1. NiCl2O6 [P21, no. 4]: r²SCAN+U shear modulus 14 GPa, Young's modulus 35 GPa
2. WRu [P4/mmm]: r²SCAN magnetic moment 0.00 μB per atom
3. AlGa3P4 [I-42m, no. 121], (102) face: r²SCAN ionization energy 5.67 eV
4. CaScB3O7 [Cmm2]: r²SCAN (remark: without LO-TO splitting) highest zone-center phonon 1164 cm⁻¹
5. RhMn [Pm-3m, no. 221]: r²SCAN (remark: the magnetic order is undecided) largest atomic moment 3.90 μB, magnetisation 0.00 T, size of the spin polarisation at Fermi level 0.00 %, lead of parallel spins over the best other order -1 meV per magnetic atom; vs experiment: RhMn (tetragonal CuAu (L1_0) type, P4/mmm): ordered moment = 2.3 μB (for Mn, 77 K, neutron diffraction)
6. Si2C3H6 [Fd-3m, no. 227], temperature: 300: Boltzmann equation in r²SCAN mean width of the phonons, as a share of their frequency, at 300 K by the Boltzmann equation in r2SCAN 30.29 %
7. CuPS [P31, no. 144], (0001) face: r²SCAN+rVV10 (remark: may be polar) surface energy 0.69 J/m²
8. LiUF6 [R-3]: r²SCAN+U formation energy -3.65 eV per atom
9. Al3BS6 [Pc, no. 7]: r²SCAN magnetic moment 0.00 μB per atom
10. Rb2SnCl2F2 [Pnma]: r²SCAN+rVV10 volume 26.9 Å³ per atom
11. ScTeS [C2/m, no. 12]: r²SCAN formation energy -1.53 eV per atom
12. Nb4Ti4Pb3Ba4O24 [P-43m, no. 215], double counting: following, kelvin: 600: r²SCAN+DMFT at 600 K magnetic ions' share of the states at the poorer edge of the gap by DMFT, taken as 0 if there is no gap or a wide band sets it 0.00 %